Calculated properties

## Si transfer from adsorbed SiCH2CHCH2 to the Co/Si-terminated CoSi2(110) surface to give CH2CHCH2* and Si*
r²SCAN+rVV10//rev-vdW-DF2 results
remark: not checked against measurements
reaction energy at infinite separation of the adsorbed species: 0.15 eV

## monoclinic ZrO2 (P21/c), Y on Zr's site next to a vacancy of O, charge 0, spin 1/2, on the O site with 3 Zr at a mean 2.09 Å, about C1 symmetry, nucleus: Zr with 6 O at 2.05 to 2.27 Å, 3.49 Å from the atom with the most spin
DD-PBE0 on HSE06 geometries results
remark: not checked against measurements
⁹¹Zr nuclear quadrupole coupling constant (NQCC): -45.4 MHz

## Cl-precovered Rh(211) (5.6 Cl per nm²) with adsorbed Al(CH3)3, A = 1.07 nm²
rev-vdW-DF2 results
remark: a bond is so stretched that an adsorbate may be little more than its pieces; an adsorbed state may be short-lived; it may split as it lands
d_min(Al–Rh), adsorbate Al to surface Rh: 2.51 Å
d_min(C–Rh), adsorbate C to surface Rh: 2.13 Å
d(Al–C) in the adsorbate: 2.02 Å

## gaseous GaCl2(OtBu), name: (tert-butoxo)dichlorogallium
binary-encounter-Bethe (BEB) theory on G0W0 levels//ωB97X-D3(BJ) results
remark: not checked against measurements
Maxwellian electron-impact ionization rate coefficient at Te = 2 eV: 3.2e-16 m³/s
Maxwellian electron-impact ionization rate coefficient at Te = 3 eV: 3.3e-15 m³/s
Maxwellian electron-impact ionization rate coefficient at Te = 5 eV: 2.5e-14 m³/s
Maxwellian electron-impact ionization rate coefficient at Te = 10 eV: 1.4e-13 m³/s

## HCOO adsorbed on Ru(0001) precovered with 5.9 CO per nm², 1.02 nm² cell
RPBE//rev-vdW-DF2 results
remark: the same calculation in rev-vdW-DF2 missed its lab check on clean surfaces
reaction energy to form it from the gases H2O, CH4 and H2: 1.89 eV
change in E_ads with respect to the pristine surface (positive = less strongly bound): 0.33 eV

## polar orthorhombic (Pca21) ZrO2 with La on 6.25% of the cation sites and Cl on 3.12% of the anion sites, cell and ions relaxed to zero stress, single Zr30La2O62Cl2 SQS cell, single-domain state, 1 along the long axis, 3 along P measured from the fluorite phase
DFT (LDA) results
remark: not checked against measurements
C44: 80 GPa
C55: 86 GPa
C66: 112 GPa

## nitrogen substituting for oxygen near the interface of amorphous HfO2 on amorphous In3GaZn2O8, z = 2.6 Å into amorphous In3GaZn2O8, with z = 0 at interface 1
DFT (r2SCAN) results
remark: one site in one model; one charge is only metastable; the glass itself may hold the carrier; includes a wider rearrangement of the stack; its depth differs with its charge; the same calculation in HSE06 missed its lab check
E(+3/+2) − EV, with EV of amorphous In3GaZn2O8: 1.24 eV

## α-cristobalite SiO2(101) with 4.9 single silanols per nm², band of the bend of OH bonded to Al (the higher in wavenumber of 2 such; one mode per cell) at the reacting site before the step Al-O-H* + Hf(NMe2)4 → Al-O-Hf(NMe2)3* + HNMe2 (earlier: AlMe3 monomer binds at O-H and loses Me as CH4, then H2O replaces the grafted group's Me with OH, releasing CH4 (twice)), 1.6 nm² cell
DFT-PBEsol results
remark: not checked against measurements; less sure, as it couples to atoms that were held
IIR per cell (E ⊥ surface): 0.5 km/mol